{"formula": "SnSi3C2Ge2", "sg": "Pmm2", "case": "+2.4% biaxial strain in the (001) plane", "xc": "DFT (r2SCAN)", "density of states N(E) averaged over approximately EF ± 0.2 eV [states/eV per atom]": 0.190, "mean in-plane stress σ∥ (positive = tensile) [GPa]": 1.640}
{"formula": "TaNbCN", "sg": "P-6m2, no. 187", "xc": "DFT (PBEsol)", "unit cell dimension a [Å]": 2.977, "length of lattice vector c [Å]": 11.41, "D_calc [g/cm^3]": 11.37, "nearest-neighbor distance averaged over all atoms [Å]": 2.214, "minimum first-shell distance around Nb [Å]": 2.213, "distance from niobium to the furthest atom in its first coordination sphere [Å]": 2.259}
{"formula": "ordered PbZr0.5Hf0.5O3", "sg": "R3m, no. 160", "case": "+0.8% strain applied along the [0001] axis", "xc": "DFT-LDA", "reciprocal of the direction-averaged inverse hole effective mass [m0]": 0.746, "strain energy per atom [meV/atom]": 0.451, "σ (uniaxial, tension positive) [GPa]": 1.246}
{"formula": "NaZn2Ge2", "sg": "I4/mmm, no. 139", "case": "-1% strain applied along the [001] axis", "xc": "DFT (PBEsol)", "volume [Å³/atom]": 18.6}
{"formula": "1T-titanium diselenide", "sg": "P-3m1, no. 164", "xc": "PBE+D3(BJ)", "unit cell dimension a [Å]": 3.481, "length of lattice vector c [Å]": 5.857, "D_calc [g/cm^3]": 5.559, "nearest-neighbor distance averaged over all atoms [Å]": 2.541, "minimum first-shell distance around Se [Å]": 2.541, "distance from selenium to the furthest atom in its first coordination sphere [Å]": 2.541, "experiment": "a = 3.54 Å (CdI2 type), density = 5.26 g/cm³ (hexagonal)"}
{"formula": "NbSnS3Se", "sg": "P3m1, no. 156", "xc": "PBE+D3(BJ)", "ρλ figure of merit for c-axis transport [10⁻¹⁶ Ω m²]": 69.37}
{"formula": "KScO2", "sg": "R-3m, no. 166", "case": "-1.5% strain applied along the [1-100] axis", "xc": "DFT-LDA", "calculated band gap Eg [eV]": 3.46}
{"formula": "ordered W0.5Mo0.5N", "sg": "P3m1, no. 156", "xc": "DFT (PBEsol)", "remark": "doubtful: it includes the strain energy of another functional's geometry", "formation energy [eV/atom]": -0.27}
{"formula": "YInN2", "sg": "R-3m, no. 166", "xc": "PET-OMat-S (machine-learned potential)", "GH [GPa]": 73.15, "polycrystalline Young's modulus (Hill) [GPa]": 189.1, "second-order elastic constant C11 [GPa]": 291.6, "second-order elastic constant C12 [GPa]": 94.23, "second-order elastic constant C13 [GPa]": 82.04, "second-order elastic constant C33 [GPa]": 269.4}
{"formula": "Sb2RhCoO6", "sg": "P4mm", "xc": "rev-vdW-DF2", "D_calc [g/cm^3]": 7.055, "nearest-neighbor distance averaged over all atoms [Å]": 2.004, "unit cell dimension a [Å]": 3.803, "length of lattice vector c [Å]": 8.159, "mean Rh-site bond distance (CN = 6) [Å]": 1.998}
{"formula": "Cd2SeS", "sg": "P-4m2", "xc": "PET-MAD-S 1.6+D3(BJ) (machine-learned potential)", "volume [Å³/atom]": 26.6}
{"formula": "SnGeSiCO8", "sg": "Imm2, no. 44", "xc": "SevenNet-l3i5 (machine-learned potential)", "formation energy [eV/atom]": -1.53}
{"formula": "ordered PbS0.6Te0.4", "sg": "R-3m, no. 166", "case": "+1.6% biaxial strain parallel to (0001)", "xc": "DFT (PBEsol)", "electron effective mass m* [m0]": 0.12}
{"formula": "wurtzite cadmium selenide", "xc": "PBEsol+D3(BJ)", "remark": "without LO-TO splitting", "highest Γ-point phonon frequency [cm⁻¹]": 203}
{"formula": "ordered CdS0.5Te0.5", "sg": "P-4m2, no. 115", "xc": "PBE+D3", "calculated band gap Eg [eV]": 0.52}
{"formula": "MoPt2Si3", "sg": "Pmc21, no. 26", "case": "uniaxial strain ∥ [001]: -2.25%, transverse dimensions constant", "xc": "PET-OMat-S (machine-learned potential)", "strain energy per atom [meV/atom]": 7.436, "σ (uniaxial, tension positive) [GPa]": -7.337}